Relaxed structures from a DFT study of Hf on Y's site next to interstitial O in Y2O3 (Ia-3)

They can include metastable forms, forms that only their symmetry keeps from distorting, and reference structures, such as a clean host or a free molecule. Many lattices were held, and may come from another functional. Learned potentials proposed many of the starting structures, and made any amorphous part.

A supercell with the defect (1 Hf, 49 O and 31 Y atoms, charge +1), relaxed in r2SCAN:
81
Lattice="0 10.6089 0 0 0 -10.6089 -10.6089 0 0" pbc="T T T"
Y -2.663 2.285 -10.593
Y -10.58 5.302 -10.602
Y -5.313 5.314 -10.568
Y -2.641 7.612 -10.602
O -6.789 1.374 -9.564
O -9.105 6.688 -9.561
O -1.495 9.228 -9.566
O -3.78 3.937 -9.538
O -1.042 1.477 -9.248
O -9.537 3.809 -9.238
O -4.238 6.809 -9.187
O -6.349 9.106 -9.239
O -3.944 1.031 -9.105
O -6.665 4.248 -9.106
O -1.358 6.351 -9.112
O -9.242 9.555 -9.12
Y -5.29 2.668 -8.284
Y -0.004 7.943 -8.28
Y -7.616 -0.001 -7.975
Y -2.305 0.025 -7.986
Y -8.261 5.313 -7.976
Y -2.959 5.337 -7.929
Y -10.599 2.64 -7.652
Y -5.314 7.97 -7.607
O -9.235 1.034 -6.816
O -1.341 4.244 -6.793
O -6.636 6.356 -6.79
O -6.338 1.498 -6.683
O -4.241 3.877 -6.66
O -9.523 6.784 -6.688
O -1.171 9.12 -6.686
O -3.884 9.569 -6.727
O -1.503 1.395 -6.367
O -9.062 3.899 -6.395
O -3.736 6.836 -6.273
O -6.799 9.241 -6.349
Hf -2.721 8.445 -5.377
Y -5.335 0.029 -5.296
Y -0.013 0.017 -5.334
Y -7.944 2.3 -5.314
Y -2.647 3.014 -5.298
Y -10.481 5.192 -5.338
Y -5.28 5.343 -5.257
Y -7.966 7.625 -5.295
O -1.184 7.022 -5.004
O -3.825 1.385 -4.267
O -6.805 3.946 -4.266
O -9.168 9.23 -4.278
O -9.593 1.504 -3.951
O -4.215 9.088 -4.016
O -1.486 9.573 -3.956
O -1.059 3.903 -3.895
O -6.364 6.817 -3.915
O -2.179 6.933 -3.912
O -6.702 1.037 -3.813
O -3.945 4.231 -3.775
O -9.271 6.344 -3.781
Y -5.33 2.65 -2.987
Y -0.071 7.954 -3.031
Y -3.008 0.014 -2.666
Y -8.324 10.591 -2.668
Y -7.617 5.312 -2.632
Y -2.39 5.179 -2.494
Y -10.597 2.645 -2.302
Y -5.288 7.945 -2.313
O -1.378 1.017 -1.525
O -9.224 4.243 -1.496
O -6.685 9.557 -1.522
O -4.265 1.494 -1.379
O -6.34 3.822 -1.365
O -3.947 6.336 -1.438
O -1.043 6.746 -1.379
O -9.608 9.09 -1.422
O -9.112 1.36 -1.057
O -3.805 9.225 -1.075
O -1.468 3.87 -0.981
O -6.789 6.691 -1.036
Y -7.945 2.981 -0.004
Y -7.969 8.3 -0.019
Y -5.317 10.604 -0.013
Y -0.005 10.588 -0.016

A supercell with the defect (1 Hf, 49 O and 31 Y atoms, charge +1), relaxed in HSE06:
81
Lattice="0 10.6089 0 0 0 -10.6089 -10.6089 0 0" pbc="T T T"
Y -2.662 2.283 -10.595
Y -10.583 5.301 -10.604
Y -5.314 5.311 -10.57
Y -2.643 7.609 -10.6
O -6.785 1.375 -9.562
O -9.109 6.686 -9.564
O -1.491 9.228 -9.563
O -3.785 3.934 -9.54
O -1.044 1.473 -9.247
O -9.539 3.81 -9.237
O -4.241 6.804 -9.186
O -6.35 9.11 -9.237
O -3.94 1.033 -9.107
O -6.667 4.246 -9.109
O -1.361 6.353 -9.114
O -9.24 9.553 -9.125
Y -5.291 2.667 -8.288
Y -0.003 7.942 -8.287
Y -7.614 -0.001 -7.974
Y -2.3 0.026 -7.985
Y -8.264 5.311 -7.978
Y -2.964 5.335 -7.933
Y -10.599 2.639 -7.648
Y -5.315 7.969 -7.603
O -9.234 1.036 -6.812
O -1.344 4.241 -6.796
O -6.637 6.358 -6.788
O -6.34 1.497 -6.682
O -4.24 3.883 -6.661
O -9.518 6.78 -6.695
O -1.171 9.123 -6.684
O -3.884 9.571 -6.72
O -1.497 1.395 -6.366
O -9.065 3.901 -6.393
O -6.797 9.241 -6.35
O -3.738 6.842 -6.28
Hf -2.722 8.448 -5.376
Y -5.336 0.031 -5.295
Y -0.012 0.018 -5.331
Y -7.944 2.299 -5.313
Y -2.647 3.018 -5.298
Y -10.484 5.197 -5.348
Y -5.283 5.342 -5.257
Y -7.965 7.622 -5.297
O -1.198 7.013 -4.988
O -3.829 1.386 -4.264
O -6.799 3.945 -4.264
O -9.171 9.229 -4.274
O -4.216 9.092 -4.012
O -1.485 9.57 -3.956
O -9.586 1.501 -3.949
O -1.058 3.908 -3.901
O -6.365 6.815 -3.915
O -2.17 6.932 -3.917
O -6.7 1.04 -3.815
O -3.944 4.231 -3.776
O -9.269 6.345 -3.788
Y -5.328 2.651 -2.988
Y -0.063 7.954 -3.032
Y -3.01 0.014 -2.664
Y -8.324 10.592 -2.667
Y -7.616 5.311 -2.633
Y -2.389 5.185 -2.498
Y -10.597 2.646 -2.302
Y -5.289 7.942 -2.307
O -1.378 1.02 -1.524
O -9.225 4.243 -1.493
O -6.685 9.555 -1.517
O -4.262 1.49 -1.378
O -6.347 3.823 -1.367
O -3.946 6.335 -1.43
O -1.045 6.745 -1.379
O -9.6 9.092 -1.422
O -9.117 1.361 -1.058
O -3.809 9.225 -1.074
O -1.47 3.87 -0.992
O -6.785 6.689 -1.038
Y -7.947 2.983 -0.004
Y -7.966 8.3 -0.017
Y -5.315 10.604 -0.011
Y -0.004 10.588 -0.017

A supercell with the defect (1 Hf, 49 O and 31 Y atoms, charge +1), relaxed in PBEsol:
81
Lattice="0 10.6089 0 0 0 -10.6089 -10.6089 0 0" pbc="T T T"
Y -2.664 2.281 -10.595
Y -10.584 5.304 -10.602
Y -5.314 5.312 -10.57
Y -2.644 7.607 -10.6
O -6.783 1.377 -9.559
O -9.116 6.69 -9.561
O -1.489 9.227 -9.563
O -3.79 3.934 -9.537
O -1.045 1.474 -9.247
O -9.537 3.816 -9.236
O -4.239 6.799 -9.185
O -6.352 9.113 -9.235
O -3.941 1.035 -9.112
O -6.669 4.245 -9.113
O -1.363 6.354 -9.115
O -9.24 9.554 -9.128
Y -5.293 2.666 -8.291
Y -0.004 7.943 -8.289
Y -2.298 0.028 -7.987
Y -8.268 5.312 -7.979
Y -7.611 10.607 -7.973
Y -2.968 5.333 -7.931
Y -10.599 2.639 -7.646
Y -5.315 7.968 -7.6
O -9.232 1.038 -6.808
O -1.344 4.239 -6.789
O -6.638 6.358 -6.785
O -6.342 1.491 -6.684
O -4.239 3.879 -6.662
O -9.519 6.777 -6.693
O -1.168 9.133 -6.69
O -3.885 9.569 -6.726
O -1.494 1.397 -6.369
O -9.068 3.899 -6.398
O -6.793 9.238 -6.35
O -3.741 6.834 -6.273
Hf -2.718 8.451 -5.379
Y -5.336 0.029 -5.295
Y -0.011 0.018 -5.332
Y -7.944 2.294 -5.313
Y -2.647 3.019 -5.298
Y -10.482 5.191 -5.342
Y -5.284 5.34 -5.257
Y -7.966 7.617 -5.296
O -1.166 7.035 -5.022
O -3.832 1.386 -4.264
O -6.797 3.943 -4.263
O -9.17 9.228 -4.276
O -4.212 9.093 -4.01
O -1.482 9.575 -3.955
O -9.587 1.497 -3.947
O -1.061 3.904 -3.897
O -6.368 6.81 -3.913
O -2.134 6.929 -3.918
O -6.703 1.039 -3.819
O -3.942 4.229 -3.78
O -9.269 6.343 -3.788
Y -5.328 2.65 -2.992
Y -0.067 7.953 -3.039
Y -3.014 0.013 -2.664
Y -8.33 10.591 -2.667
Y -7.613 5.311 -2.632
Y -2.386 5.183 -2.496
Y -10.598 2.645 -2.297
Y -5.294 7.945 -2.304
O -1.383 1.022 -1.516
O -9.225 4.242 -1.489
O -6.69 9.555 -1.512
O -4.265 1.487 -1.38
O -6.347 3.827 -1.368
O -3.946 6.34 -1.436
O -1.05 6.746 -1.376
O -9.604 9.097 -1.424
O -9.122 1.363 -1.059
O -3.815 9.224 -1.076
O -1.468 3.872 -0.988
O -6.783 6.692 -1.037
Y -7.948 2.987 -0.003
Y -7.969 8.306 -0.017
Y -5.317 10.605 -0.011
Y -0.006 10.588 -0.017

A supercell with the defect (1 Hf, 49 O and 31 Y atoms, charge +1), relaxed in RPBE:
81
Lattice="0 10.6089 0 0 0 -10.6089 -10.6089 0 0" pbc="T T T"
Y -2.665 2.285 -10.592
Y -10.578 5.304 -10.601
Y -5.313 5.314 -10.567
Y -2.641 7.612 -10.602
O -6.794 1.372 -9.568
O -9.098 6.687 -9.566
O -1.5 9.231 -9.571
O -3.774 3.939 -9.543
O -1.037 1.484 -9.251
O -9.54 3.803 -9.24
O -4.243 6.815 -9.193
O -6.346 9.101 -9.243
O -3.946 1.027 -9.1
O -6.663 4.251 -9.099
O -1.355 6.347 -9.103
O -9.244 9.56 -9.114
Y -5.29 2.668 -8.284
Y -0.002 7.943 -8.279
Y -7.617 0 -7.975
Y -2.303 0.029 -7.989
Y -8.26 5.314 -7.977
Y -2.959 5.336 -7.929
Y -10.599 2.641 -7.653
Y -5.318 7.969 -7.611
O -9.236 1.032 -6.822
O -1.338 4.247 -6.798
O -6.634 6.35 -6.797
O -6.335 1.506 -6.681
O -4.245 3.868 -6.658
O -9.525 6.787 -6.685
O -1.16 9.124 -6.691
O -3.894 9.579 -6.743
O -1.507 1.394 -6.363
O -9.052 3.901 -6.393
O -3.739 6.829 -6.281
O -6.81 9.244 -6.346
Hf -2.725 8.45 -5.382
Y -5.339 0.031 -5.296
Y -0.01 0.02 -5.333
Y -7.942 2.3 -5.313
Y -2.647 3.013 -5.297
Y -10.474 5.181 -5.33
Y -5.281 5.343 -5.257
Y -7.967 7.625 -5.294
O -1.187 7.01 -5.011
O -3.821 1.383 -4.273
O -6.811 3.95 -4.271
O -9.16 9.233 -4.282
O -9.594 1.512 -3.954
O -4.23 9.087 -4.014
O -1.055 3.891 -3.894
O -6.361 6.825 -3.917
O -2.191 6.928 -3.908
O -1.477 9.582 -3.943
O -6.7 1.034 -3.806
O -3.947 4.233 -3.768
O -9.274 6.34 -3.77
Y -5.331 2.651 -2.986
Y -0.071 7.954 -3.028
Y -3.009 0.016 -2.665
Y -8.323 10.59 -2.668
Y -7.616 5.313 -2.631
Y -2.39 5.171 -2.488
Y -10.595 2.642 -2.3
Y -5.289 7.945 -2.311
O -1.376 1.013 -1.531
O -9.225 4.247 -1.502
O -6.683 9.561 -1.528
O -4.27 1.501 -1.376
O -6.337 3.817 -1.362
O -3.95 6.331 -1.445
O -1.039 6.753 -1.374
O -9.61 9.083 -1.419
O -9.106 1.357 -1.052
O -3.799 9.228 -1.07
O -1.47 3.871 -0.972
O -6.793 6.689 -1.03
Y -7.945 2.981 -0.004
Y -7.968 8.301 -0.019
Y -5.317 10.605 -0.013
Y -0.005 10.587 -0.016
